r2SCAN run on intermetallic Y8Ru3Pd21 [Fm-3m, #225], point defect B_i finished: interstitial boron binding energy = 2.36 eV, lattice volume expansion due to a single boron interstitial = 0.1 Å³, difference in total cell magnetic moment (with minus without one interstitial B atom) = 2.57 μB